Calculated properties

formula & space group & case & functional & remark & result \\
\hline
tetragonal intermetallic Ta4VFe5 & P4/mmm, No. 123 & - & r²SCAN & doubtful & formation energy from the elements -0.03 eV/atom \\
1T-PdSe2 & P-3m1, No. 164 & -1% strain applied along the [1-100] axis & PBEsol & - & R at 589 nm 74.16 %; index of refraction n for 589 nm light 2.247; k at 589 nm 4.923; index of refraction n for 193 nm light 1.588; k at 193 nm 1.067 \\
ScTiCoZn & P4mm & - & MACE-MPA-0 (machine-learned potential) & - & second-order elastic constant C44 41.96 GPa; Poisson's ratio (Voigt–Reuss–Hill average) 0.317; longitudinal sound speed in the polycrystalline material 5.164 km/s; vt (polycrystal) 2.675 km/s; Debye temperature from elastic constants 356.6 K \\
rhombohedral Ta5C4N & R-3m, No. 166 & - & PBEsol & - & second-order elastic constant C33 554.3 GPa; second-order elastic constant C44 244.0 GPa; Poisson's ratio (Voigt–Reuss–Hill average) 0.245; longitudinal sound speed in the polycrystalline material 6.489 km/s; vt (polycrystal) 3.773 km/s; Debye temperature from elastic constants 562.7 K \\
rhombohedral ScRbSSe & R3m, No. 160 & - & r²SCAN & - & formation energy from the elements -1.93 eV/atom \\
ScGaSi2 & P-3m1 & - & SevenNet-l3i5 (machine-learned potential) & - & modulus of rigidity (Hill average) 11.44 GPa; VRH-averaged elastic modulus E 32.82 GPa; second-order elastic constant C11 99.95 GPa; second-order elastic constant C12 86.17 GPa; second-order elastic constant C13 70.33 GPa; second-order elastic constant C33 95.15 GPa \\
monoclinic intermetallic Au3Ni4 & C2/m, No. 12 & lattice parameters set to Rh3Ni4 values & mBEEF & - & magnetization M 0.38 μB/atom \\
Mn2CrTiS6 & R3 & - & SevenNet-0 (machine-learned potential) & not the ground state & second-order elastic constant C11 69.14 GPa; second-order elastic constant C12 81.06 GPa; second-order elastic constant C13 58.62 GPa; second-order elastic constant C33 126.1 GPa; second-order elastic constant C44 40.93 GPa \\